Computed values

| formula | space group | functional | remark | formation enthalpy [eV atom⁻¹] |
|---|---|---|---|---|
| MgGa2SiO6 | P-6m2 | MACE-MPA-0 (machine-learned potential) | doubtful: it includes the strain energy of another functional's geometry | -2.09 |